Simulation summary

At the PBEsol ΔSCF on r2SCAN+rVV10 geometries level, a surface Hf atom (bonded to 6 O, and to F of the adsorbate; 3.8 Å below the adsorbate-free surface's top heavy atom; one of 2 alike) beside reacted NF3 (split into NO (with O from the slab, with no bond to the surface) and 3 × F (on Hf)) on amorphous HfO2 with 6.7 F atoms/nm² (adsorbed at a surface density of 0.84 × 10¹⁴ per cm²) (remark: its lab check passed, but had no case like this; one small patch, and a learned potential made the glass; the surface is metastable, as it has a lower form; its calibration, in a metal, may not carry over; other products may be lower; less sure for a transition metal in a compound) shows a Hf 4f7/2 core-level binding energy (CLBE, from the surface's pre-adsorption vacuum level, aligned to one measured peak) of 22.10 eV.